Within DFT-r2SCAN, As2 Au2 Tb1 Tl1 (P-3m1, #164) is found to have a formation energy from the elements of -0.6 eV per atom. Within DFT-r2SCAN, Sc5Ir3 (P63/mcm) is found to have a formation energy from the elements of -0.9 eV per atom.